formula	experiment	functional	G [GPa]	Young's modulus [GPa]	Poisson's ratio ν	density [g/cm^3]	bulk modulus [GPa]	universal anisotropy factor A_U
double perovskite NbScBa2O6	-	r²SCAN	101	250	0.24	6.04	160	0.00
MAX-phase GaTi2N	density = 5.75 g/cm³ (hexagonal, from lattice parameters), bulk modulus = 189 GPa (anvil cell compression)	r²SCAN	120	292	0.22	5.78	171	0.05